First-principles data

| Compound | Space group | Case | Functional | Calculated E_gap [eV] |
|---|---|---|---|---|
| VNbCSi | P4/mmm, no. 123 | - | GGA-PBE | 0.00 |
| SnTlCd2Ti12 | P-6m2, no. 187 | - | r²SCAN | 0.00 |
| ordered W0.5Mo0.5S2 | - | 2D slab, εyy = +1.5%, other strain components zero, y in-plane and ⊥ shortest lattice vector | GLLB-SC | 2.36 |
| ordered SrHf0.5Zr0.5O3 | I4/m, no. 87 | - | TPSS | 3.95 |